At the r2SCAN, for the best-conducting or the mean polarisation level, tetragonal Cu4SiS5 (space group I-4) shows a first plasmon energy Ep (best-conducting or mean polarisation) of 1.67 eV.
According to r2SCAN, for the best-conducting or the mean polarisation, trigonal Al2WCN2 (space group P3m1) has a first plasmon energy Ep (best-conducting or mean polarisation) of 2.01 eV.